Simulation summary

r²SCAN+U predicts that Cu2NiTiO4 (C2/m) has a ρ_calc of 5.48 g/cm3 and a formation energy with respect to competing phases of 7 meV/atom. In experiments on Cu2NiTiO4 (CuFeO2 type, R-3m), the density is 5.48 g/cm³ (X-ray density).
r2SCAN gives Cs2CdTiO4 (I-4) a ρ_calc of 5.00 g/cm3, a formation energy with respect to competing phases of 27 meV/atom and a cohesive energy per atom of 4.56 eV per atom.
r2SCAN predicts that KGa2F6 (Fm-3m) has a ρ_calc of 3.81 g/cm3, a formation energy with respect to competing phases of 206 meV/atom, a cohesive energy per atom of 3.98 eV per atom and a total density of states (TDOS) at E_F of 0.10 per eV per atom.
r2SCAN gives YIrH6 (R-3m) a ρ_calc of 7.13 g/cm3, a formation energy with respect to competing phases of -43 meV/atom and a cohesive energy per atom of 3.68 eV per atom.